Calculated properties

In2NSb [Pmc21] by PET-OMat-S (machine-learned potential) -> formation energy 0.15 eV/atom
ScGeBiTe4 [R3m] by rev-vdW-DF2 -> formation energy -0.53 eV/atom
orthorhombic BeSiAs<sub>2</sub> [Pmn2<sub>1</sub>, no. 31] by SOGGA11 -> formation energy -0.20 eV/atom
tetragonal Pd<sub>4</sub>NiAl<sub>5</sub> [P4/mmm, no. 123] by SevenNet-0 (machine-learned potential) -> formation energy -0.85 eV/atom
hexagonal SrHOBr [P6<sub>3</sub>mc, no. 186] by hybrid DFT (HSE06) -> formation energy -2.14 eV/atom
orthorhombic Ba<sub>2</sub>Pt<sub>3</sub> [Cmce, no. 64] by DFT (r2SCAN) -> formation energy -0.90 eV/atom
full-Heusler Sr<sub>2</sub>AuBi by hybrid DFT (HSE06) -> formation energy -0.91 eV/atom
rhombohedral Mn<sub>3</sub>Ge<sub>2</sub> [R-3m, no. 166] by SCAN+rVV10 (remark: doubtful: it includes the strain energy of another functional's geometry) -> formation energy -0.10 eV/atom
rhombohedral Ru<sub>2</sub>PtAg [R3m, no. 160] by r2SCAN+SOC (remark: doubtful: it includes the strain energy of another functional's geometry) -> formation energy 0.12 eV/atom
monoclinic Rh<sub>7</sub>Pt<sub>5</sub> [C2/m, no. 12] by DFT (r2SCAN) -> formation energy -0.02 eV/atom
hexagonal Ta<sub>4</sub>Cr<sub>3</sub> [P6/mmm, no. 191] by hybrid DFT (HSE06) -> formation energy 0.40 eV/atom
ScInTe3 [Cmc21] by DFT (LDA) (remark: doubtful: it includes the strain energy of another functional's geometry) -> formation energy -0.71 eV/atom
tetragonal La<sub>2</sub>Pd<sub>3</sub>AgP<sub>4</sub> [P-4m2, no. 115] by vdW-DF-cx (remark: doubtful: it includes the strain energy of another functional's geometry) -> formation energy -0.92 eV/atom
WPt6Cu5 [Cmmm] by SevenNet-l3i5 (machine-learned potential) -> formation energy -0.21 eV/atom
ZrPd2Al5 [I4/mmm] by r2SCAN+D3(BJ)-ATM -> formation energy -0.74 eV/atom
tetragonal CaRuCuSi<sub>2</sub> [I-4m2, no. 119] by DFT (LDA) (remark: doubtful: it includes the strain energy of another functional's geometry) -> formation energy -0.54 eV/atom